At the ωB97X-D3(BJ) level, the insertion channel of the gas-phase SiHCl + RhH(CO)<sub>4</sub> reaction leading to Rh(SiH<sub>2</sub>Cl)(CO)<sub>4</sub> shows a Rh-H distance (broken bond, in the product) of 3.24 Å, a Rh-H Mayer bond order (broken bond, in the product) of 0.00, a Rh-Si distance (new bond in the product) of 2.37 Å, a Rh-Si Mayer bond order (new bond in the product) of 0.81, a Si-H distance (new bond in the product) of 1.48 Å and a Si-H Mayer bond order (new bond in the product) of 0.94. At the ωB97X-D3(BJ) level, the encounter complex of RhCl3 and Si2H6 en route to the oxidative-addition product Rh(SiH3)2Cl3 in the gas phase (singlet spin state) shows a Rh-H distance (additional bond between the two reactants) of 1.81 Å, a Rh-H Mayer bond order (additional bond between the two reactants) of 0.30 and a total Hirshfeld charge on the first reactant's atoms of -0.21 e.